{"compound": "Zr(NEtMe)4 adsorbed on α-cristobalite SiO2(101) with 2.4 OSiMe3 and 2.4 OH per nm²", "system": "intact molecule, surface coverage 0.61 nm^-2", "method": "RPBE-D3//r2SCAN+rVV10", "remark": "not checked against measurements; one of several forms of this termination", "adsorption energy (negative if bound) [eV]": -0.86}